DFT (PBEsol) predicts that YbPt in Pm-3m, cubic (-1.2% biaxial strain in the (111) plane) has an electronic density of states near the Fermi level (within about 0.2 eV) of 0.209 states/eV per atom, a Fermi-surface average of vF of 2.944 10⁵ m/s, an E_strained − E_unstrained of 3.186 meV atom⁻¹ and a mean in-plane normal stress in the tension-positive convention of -2.313 GPa.

HSE06 hybrid DFT gives trirutile Ta2VO6 (remark: not the ground state) a magnetization M of 0.33 μ_B/atom.

r2SCAN+D3(BJ) gives LuBiO4 in P21/c, monoclinic (remark: without LO-TO splitting) a maximum zone-center phonon frequency (no LO-TO splitting) of 679 cm⁻¹.

revTPSS gives MnAg3 in Pm-3m, cubic (on the lattice of MnPt3) a magnetization M of 1.06 μ_B/atom.

PBEsol+SOC predicts that Ti2MnPt2CuAl2 in P-4m2, tetragonal has an electronic density of states near the Fermi level (within about 0.2 eV) of 0.504 states/eV per atom.

MACE-MPA-0 (machine-learned potential) predicts that Zr6FeSb2 in P-62m, hexagonal has an elastic constant C44 of 70.94 GPa, a ν_VRH of 0.286, an isotropic aggregate VP of 5.061 km s⁻¹, a polycrystalline transverse sound velocity of 2.770 km s⁻¹ and a Debye temperature from elastic constants of 332.1 K.

vdW-DF2 gives MgHf4TiNi6 in Imm2, orthorhombic (-0.5% biaxial strain in the (001) plane) an electronic density of states near the Fermi level (within about 0.4 eV) of 0.817 states/eV per atom.

r2SCAN meta-GGA gives La2Cd2Ge in Cmcm, orthorhombic (+1.5% uniaxial strain along [100]) an electronic density of states near the Fermi level (within about 0.2 eV) of 0.803 states/eV per atom.

vdW-DF3-opt1 gives LiS in P63/mmc, hexagonal a CBM effective mass of 0.51 m_e.

HSE06 hybrid DFT predicts that ZrTaRu2 in P4/mmm, tetragonal (-1.2% uniaxial strain along [100]) has a calculated band-gap energy of 0.00 eV.

BLYP gives KCN in R3m, rhombohedral (at 10 GPa) a CBM effective mass of 0.79 m_e.

r2SCAN50 predicts that Na2SnSeTe in P21/m, monoclinic has a 589 nm refractive index of 2.497, an optical constant k at λ = 589 nm of 0.000, a 193 nm refractive index of 1.746 and an optical constant k at λ = 193 nm of 1.254.